When Cu6Au5Ag4 in R3, rhombohedral is calculated with r2SCAN meta-GGA, the enthalpy of formation is 0.1 eV/atom.

We ran DFT-LDA on Mg2Ga2S5 in P-3m1 and found that its hole eff. mass (directional harmonic avg.) is 0.744 m_e.

When the (010) surface of TiAlV2C4 in C2/m (4.4 Å film) is calculated with HSEsol (remark: doubtful: it includes the strain energy of another functional's geometry), the surface energy σ is 3.6 J m-2.

We ran HISS on a (110)-oriented surface of AlGaPtSc in Cmc21, orthorhombic (11.5 Å thick film) (remark: doubtful: it includes the strain energy of another functional's geometry) and found that its surface energy σ is 2.0 J m-2.